Simulation summary

Calculations on monoclinic P1 Si1 Te2 Y4 in P2/m with r2SCAN+rVV10 yield a states at Fermi level with spin-orbit coupling of 0.28 per eV per atom.

With r2SCAN+rVV10, we obtain for Cs$_2$U$_2$TiS$_6$ in #12 a states at Fermi level with spin-orbit coupling of 0.33 per eV per atom.

With r2SCAN meta-GGA, we obtain for YHgIn2 in P4/mmm a states at Fermi level with spin-orbit coupling of 0.33 per eV per atom.

Calculations on BaPt$_4$B in #62 with r2SCAN meta-GGA yield a states at Fermi level with spin-orbit coupling of 0.27 per eV per atom.